DFT results

Crystal & Space group & Case & experiment & Functional & Maximum spin magnetic moment on a single atom [μ_B] \\
\hline
MnS (manganous sulfide) & R-3m & +0.8% uniaxial strain along [0001] & unstrained MnS (α, Fm-3m): ordered moment = 5 μB (for Mn, 4.2 K) & revPBE+U & 4.517 \\